Formula	Space group	Theory	Result
Y2Si3O9	P63/mcm	DD-r²SCANH with spin-orbit coupling	energy by which the lowest direct gap exceeds the band gap with the DD-r2SCANH functional 0.19 eV
CaAgAsO4	Pnma, #62	r2SCAN	enthalpy of formation -1.8 eV/atom